1. low-density a-InGaZnO₄ (ρ = 5.24 g/cm³), In atom (bonded to 5 O; 3.74 Å from the defect) at an O vacancy (charge 0; the missing O was bonded to 2 Ga and 1 Zn; nearest metals Ga at 1.6 Å, Ga at 1.7 Å, Zn at 2.6 Å, Ga at 3.3 Å and Zn at 3.5 Å): r²SCAN (remark: not checked against measurements; a learned potential made the glass; with the core hole its sign may differ) initial-state In 1s core-level binding energy shift relative to the In average in the defect-free film 0.22 eV, initial-state In 1s core-level binding energy shift relative to the same atom in the defect-free structure -0.09 eV
2. amorphous In-Ga oxide (In:Ga = 3:1), In atom (bonded to 6 O; 2.96 Å from the defect) at an O vacancy holding two H (charge +2; as one H on metal and a hydroxyl; the missing O was bonded to 1 In and 2 Ga; nearest metals Ga at 1.7 Å, Ga at 2.2 Å, In at 2.4 Å, In at 3.2 Å and Ga at 3.4 Å): r²SCAN (remark: not checked against measurements; a learned potential made the glass; includes a lasting rearrangement of the glass; without the cell's charged background, about 0.2 eV higher per unit of positive charge; with the core hole its sign may differ) initial-state In 1s core-level binding energy shift relative to the In average in the defect-free film -0.07 eV, initial-state In 1s core-level binding energy shift relative to the same atom in the defect-free structure -0.06 eV
3. amorphous-phase In₂O₃, In atom (bonded to 7 O; 3.51 Å from the defect) at an O vacancy holding two H (charge 0; as two H on metals; the missing O was bonded to 4 In; nearest metals In at 2.1 Å, In at 2.4 Å, In at 2.7 Å, In at 2.8 Å and In at 3.5 Å): r²SCAN (remark: not checked against measurements; a learned potential made the glass; includes a lasting rearrangement of the glass; with the core hole its sign may differ) initial-state In 1s core-level binding energy shift relative to the In average in the defect-free film 0.13 eV, initial-state In 1s core-level binding energy shift relative to the same atom in the defect-free structure -0.08 eV
4. amorphous In-Ga-Zn oxide (In:Ga:Zn = 2:1:1), In atom (bonded to 5 O; 3.60 Å from the defect) at an O vacancy (charge 0; the missing O was bonded to 1 In, 1 Ga and 1 Zn; nearest metals Ga at 1.4 Å, In at 1.8 Å, Zn at 2.0 Å, In at 3.6 Å and In at 3.8 Å): r²SCAN (remark: not checked against measurements; a learned potential made the glass; with the core hole its sign may differ) initial-state In 1s core-level binding energy shift relative to the In average in the defect-free film -0.05 eV, initial-state In 1s core-level binding energy shift relative to the same atom in the defect-free structure 0.09 eV
5. amorphous In-Zn oxide (In:Zn = 1:2), In atom (neighbours O at 2.06, 2.11, 2.14, 2.17 and 2.20 Å; nearest metal Zn at 2.99 Å; 2.36 Å from the defect) at an O vacancy (charge +2; the missing O was bonded to 3 In and 2 Zn; nearest metals Zn at 2.2 Å, In at 2.4 Å, In at 2.4 Å, Zn at 2.4 Å and In at 2.6 Å): r²SCAN (remark: not checked against measurements; a learned potential made the glass; without the cell's charged background, about 0.2 eV higher per unit of positive charge; with the core hole its sign may differ) initial-state In 1s core-level binding energy shift relative to the In average in the defect-free film 0.27 eV, initial-state In 1s core-level binding energy shift relative to the same atom in the defect-free structure 0.49 eV
6. a-In–Ga–Zn–O with cation ratio In:Ga:Zn = 10:1:1, In atom (neighbours O at 2.08, 2.14, 2.16, 2.24, 2.26 and 2.29 Å; nearest metal Ga at 2.99 Å; 2.6 Å from the defect) at interstitial H (charge +1; as a hydroxyl; nearest metals In at 2.6 Å, In at 2.7 Å, In at 2.7 Å, Ga at 2.9 Å and In at 3.0 Å): r²SCAN (remark: not checked against measurements; a learned potential made the glass; without the cell's charged background, about 0.2 eV higher per unit of positive charge; with the core hole its sign may differ) initial-state In 1s core-level binding energy shift relative to the In average in the defect-free film 0.24 eV, initial-state In 1s core-level binding energy shift relative to the same atom in the defect-free structure 0.48 eV
7. amorphous In-Ga-Zn oxide (In:Ga:Zn = 4:2:3), In atom (neighbours O at 2.07, 2.17, 2.18, 2.23, 2.26 and 2.35 Å; nearest metal Zn at 3.17 Å; 2.71 Å from the defect) at interstitial H (charge +1; as a hydroxyl; nearest metals In at 2.6 Å, In at 2.6 Å, In at 2.7 Å, Ga at 2.8 Å and In at 3.0 Å): r²SCAN (remark: not checked against measurements; a learned potential made the glass; without the cell's charged background, about 0.2 eV higher per unit of positive charge; with the core hole its sign may differ) initial-state In 1s core-level binding energy shift relative to the In average in the defect-free film 0.25 eV, initial-state In 1s core-level binding energy shift relative to the same atom in the defect-free structure 0.41 eV
8. a-In–Ga–Zn–O with cation ratio In:Ga:Zn = 1:3:2, In atom (bonded to 5 O; 3.31 Å from the defect) at an O vacancy holding two H (charge +2; as one H on metal and a hydroxyl; the missing O was bonded to 2 In, 1 Ga and 1 Zn; nearest metals Ga at 1.7 Å, In at 2.2 Å, Zn at 2.6 Å, In at 2.7 Å and Ga at 3.7 Å): r²SCAN (remark: not checked against measurements; a learned potential made the glass; without the cell's charged background, about 0.2 eV higher per unit of positive charge; with the core hole its sign may differ) initial-state In 1s core-level binding energy shift relative to the In average in the defect-free film 0.04 eV, initial-state In 1s core-level binding energy shift relative to the same atom in the defect-free structure -0.04 eV
9. a-In–Ga–Zn–O with cation ratio In:Ga:Zn = 4:1:1, In atom (bonded to 5 O; to 6 O without the defect; 2.36 Å from the defect) at an O vacancy (charge +2; the missing O was bonded to 3 In and 1 Zn; nearest metals In at 2.4 Å, In at 2.4 Å, In at 2.5 Å, Zn at 2.5 Å and Zn at 3.2 Å): r²SCAN (remark: not checked against measurements; a learned potential made the glass; without the cell's charged background, about 0.2 eV higher per unit of positive charge; with the core hole its sign may differ) initial-state In 1s core-level binding energy shift relative to the In average in the defect-free film 0.51 eV, initial-state In 1s core-level binding energy shift relative to the same atom in the defect-free structure 0.34 eV
10. amorphous ternary oxide containing indium and gallium in a mole ratio of 1 to 1, In atom (bonded to 5 O; 2.94 Å from the defect) at interstitial H (charge +1; as a hydroxyl; nearest metals In at 2.7 Å, In at 2.7 Å, In at 2.9 Å, Ga at 2.9 Å and In at 3.0 Å): r²SCAN (remark: not checked against measurements; a learned potential made the glass; without the cell's charged background, about 0.2 eV higher per unit of positive charge; with the core hole its sign may differ) initial-state In 1s core-level binding energy shift relative to the In average in the defect-free film 0.09 eV, initial-state In 1s core-level binding energy shift relative to the same atom in the defect-free structure 0.01 eV